DFT results

Crystal, Symmetry, System, Functional, Electron affinity (EA) [eV], measured
ScBiO3(001) slab, #14, 15.0 Å film, r²SCAN, 2.31, -
Ag2PbBr4(110) slab, #12, 4.2 Å film, HSE06, 4.39, -
gamma-copper(I) iodide(110) slab, #216, 6.3 Å film, HSE06, 3.67, CuI (F-43m): electron affinity = 3 eV
Ge2Si2C(010) slab, #8, 7.2 Å film, vdW-DF3-opt1, 4.84, -
HfSTe, P3m1, "sheet, 3 layers", r2SCAN+D3(BJ), 4.66, -
RbCl2(100) slab, #139, 6.7 Å film, HISS, 2.77, -
Cs5AgBr4(110) slab, #139, 10.8 Å film, HSE06, 1.38, -
Ga2Ti2O7, P21/c, "(010) surface, 14.7 Å film", PBEsol, 4.21, -
K2UO4, I4/mmm, "(001) surface, 6.6 Å film", HSE06, 0.71, -
barium hexafluorosilicate (BaSiF6), #225, "(110) slab, 12.1 Å film", HSE06, 2.05, -
Na2HOBr, P21/m, "(010) surface, 5.6 Å film", LDA, 2.42, -
silver aluminate (AgAlO2), #194, "(10-10) slab, 12.5 Å film", HSE06, 3.39, -
Ga3AlPAs3(11-20) slab, #156, 5.9 Å film, PBEsol, 4.60, -
CsCdAs, -, "(100) surface slab, about 9 Å thick (on the ordered crystal's own axes), with P for the outermost As", HSE06, 2.01, -
Sc4N2Se3(010) slab, #12, 5.5 Å film, LDA, 4.01, -
disilicon carbide (Si2C), #141, "(110) slab, 4.6 Å film", r²SCAN, 5.22, -
Ca2CdO3, -, "(001) surface slab, about 10 Å thick ({110} on the underlying cubic axes)", HSE06, 1.54, -
monoclinic europium(II) iodide(010) slab, -, 8.1 Å film, HSE06, 1.70, -
Ba2Ag2AsSb(11-20) slab, #187, 4.7 Å film, r2SCAN+D3(BJ)-ATM, 2.59, -
lead sesquioxide (Pb2O3), #62, "(001) slab, 8.8 Å film", r²SCAN, 4.19, -
yttrium(III) telluride (Y2Te3), #70, "(100) slab, 8.6 Å film", HISS, 3.87, -
CsI2Br, Pnma, "(010) surface, 13.1 Å film", PBEsol, 3.79, -
B2PAs(110) slab, #122, 11.5 Å film, r²SCAN, 5.09, -
silver permanganate (AgMnO4), #14, "(010) slab, 4.2 Å film", HSE06, 5.04, -
BeZnS2, -, "(010) film, about 12 Å thick ({10-10} on the underlying hexagonal axes)", WC, 2.98, -
SrNi2ZnF8, Cmmm, "(010) surface, 10.5 Å film", PBEsol, 5.16, -
Ba2TaN3(001) slab, #15, 19.7 Å film, HSE12s, 1.29, -
Sr2BiI, -, "(11-20) surface slab, about 10 Å thick (on the ordered crystal's own axes), with P for the outermost Bi", PBEsol, 2.27, -
MgZnSi2O6(001) slab, #15, 7.4 Å film, N12, 3.36, -
BaO, -, "(10-10) film, about 8 Å thick", PBEsol+SOC, 1.11, -
Ga2Ge2O7(010) slab, #12, 12.8 Å film, HSE06, 4.54, -
Pb2Sn4S3Se3(10-10) slab, #164, 7.2 Å film, r²SCAN, 4.32, -